{"compound": "initially bare bixbyite Y2O3(111), after replacing 1.5 O per nm² by 2 Cl each", "system": "1.94 nm² cell", "method": "HSE06//r2SCAN+rVV10", "modification-induced vacuum level shift, measured against the potential deep inside the slab [eV]": 0.96}
{"compound": "a-Al2O3 (7.2 OH/nm²)", "system": "reaction O-H* + HfCp(OMe)3 → O-Hf(OMe)3* + CpH (HfCp(OMe)3 = (cyclopentadienyl)trimethoxohafnium), 1.11 nm² cell, gas at 10 Pa", "method": "transition-state theory on ωB97M-V//r2SCAN+rVV10", "remark": "r2SCAN+rVV10 missed its lab check on sticking probabilities; a higher saddle may lie on the way; a lower path may exist; crowded by its periodic images; one patch of a glass that a learned potential made; other bonds change too; the slab has a lower form; with estimated vibrations", "lg(k/s⁻¹) for the reaction starting from the adsorbed state, 250 °C": 1.1}
{"compound": "EI fragmentation TiF4(AsH3) + e⁻ → [AsH3]⁺ + TiF4 + 2e⁻ (gas phase)", "method": "PBE0-D3(BJ)//ωB97X-D3(BJ)", "remark": "not checked against measurements", "thermochemical reaction threshold ΔE(0 K) [eV]": 9.83}
{"compound": "perovskite-type CaTiO3", "system": "(001) film clamped to the lattice of LaNiO3, space group P21/m, pseudocubic axes a ≤ b", "method": "PBEsol on r2SCAN+rVV10 geometries", "remark": "this method missed its lab check", "optical relative permittivity parallel to a": 6.29, "bb component of the electronic dielectric tensor": 6.28, "high-frequency dielectric constant along c": 6.28}
{"compound": "a-InGaZnO4 cooled at a rate of 270 × 10¹² K/s", "system": "O atom (neighbours Zn at 1.89 Å (which has 4 O), Zn at 1.95 Å (5 O), In at 2.02 Å (5 O); 3.09 Å from the defect) at an O vacancy (charge +2; the missing O was bonded to 1 In, 1 Ga and 2 Zn; nearest metals In at 2.4 Å, Zn at 2.4 Å, Ga at 2.6 Å, Zn at 3.0 Å and Zn at 3.2 Å)", "method": "DFT-r2SCAN", "remark": "not checked against measurements; a learned potential made the glass; without the cell's charged background, about 0.2 eV higher per unit of positive charge; with the core hole its sign may differ", "initial-state O 1s core-level binding energy shift relative to the O average in the defect-free film [eV]": -0.88, "initial-state O 1s core-level binding energy shift relative to the same atom in the defect-free structure [eV]": 0.37}
{"compound": "reaction Ru(cyclo[CCHCHCHCHCH])(tmm)* → Ru(tmm)* + cyclo[CCHCHCHCHCH]* on Ru(0001)", "system": "tmm: trimethylenemethane", "method": "harmonic transition-state theory on optB88-vdW//rev-vdW-DF2", "remark": "the same calculation in rev-vdW-DF2 missed its lab check on barriers", "log10 k_fwd (s⁻¹) at 200 °C": 4.5, "log10 k_fwd (s⁻¹) at 300 °C": 6.0, "log10 k_fwd (s⁻¹) at 400 °C": 7.0, "log10 kb (s⁻¹ per site, unit coverages) at 300 °C": 10.8}
{"compound": "Ni(CH3C(CH2)CH3)Cl adsorbed on Al/Ni-terminated NiAl(110)", "method": "RPBE//rev-vdW-DF2", "remark": "the same calculation in rev-vdW-DF2 missed its lab check", "ΔE_form (ref. Ni(s), CH4(g), HCl(g), H2(g)) [eV]": 2.97}
{"compound": "L12 Rh3Nb", "system": "r2SCAN structure", "method": "HSE06 + Boltzmann transport with a constant mean free path", "remark": "not checked against measurements", "orbital MR (B ⊥ I, Bλ = 100 T nm, three-axis average) [%]": 0.28, "orbital MR (B ⊥ I, Bλ = 1000 T nm, three-axis average) [%]": 21, "longitudinal orbital magnetoresistance Δρ/ρ at Bℓ = 100 T nm, averaged over three axes [%]": 0.019, "longitudinal orbital magnetoresistance Δρ/ρ at Bℓ = 1000 T nm, averaged over three axes [%]": 0.35}
{"compound": "GaMe3 adsorbed on hydroxylated monoclinic HfO2(-111), with 2.3 terminal OH and 2.3 bridging OH per nm²", "system": "coverage 0.76 per nm², intact", "method": "RPA@PBEsol//r2SCAN+rVV10", "remark": "not checked against measurements", "adsorption energy (negative if bound) [eV]": -1.10}
{"compound": "Hf0.5Zr0.5O2 (polar orthorhombic, Pca2_1) co-doped with Al on 3.12% and Ga on 3.12% of cation sites, with charge-compensating vacancies on 1.56% of the O sublattice", "system": "stress-free, one quasi-random Hf15Zr15AlGaO63 cell, uniform polarization reversal through the tetragonal structure", "method": "r2SCAN+rVV10", "remark": "this method missed its lab check; the tetragonal structure is distorted; real films switch at far lower fields", "homogeneous-switching coercive field from the path's steepest slope, forward [MV/cm]": 8.5, "homogeneous-switching coercive field from the path's steepest slope, backward [MV/cm]": 5.3}
{"compound": "platinum", "space_group": "Fm-3m", "system": "freestanding 0.39 nm thick membrane with (100) surface orientation, made, 2 atomic layers, 300 K, current along [011]", "method": "RPBE on rescaled PBEsol geometries", "remark": "not checked against measurements", "G_ball/W (ΔEF = -0.2 eV) [G₀/nm]": 6.31, "G_ball/W (ΔEF = -0.1 eV) [G₀/nm]": 6.45, "G_ball/W (ΔEF = +0.1 eV) [G₀/nm]": 8.66, "G_ball/W (ΔEF = +0.2 eV) [G₀/nm]": 7.81}
{"compound": "H-covered Si(110)", "system": "neutral Te atom on Si's site, 1.25 nm² cell", "method": "RPBE//r2SCAN+rVV10", "remark": "r2SCAN+rVV10 missed its lab check", "total-energy difference E_surface layer − E_6th layer [eV]": 1.01, "ΔE_seg from layer 6 to layer 3, negative when the atom prefers layer 3 [eV]": 0.04, "E_seg(6→4), negative = favourable [eV]": -0.02, "segregation energy from the sixth atomic layer to the top atomic layer, with that site's H gone to the gas as ½ H2 (negative if favourable) [eV]": -1.34}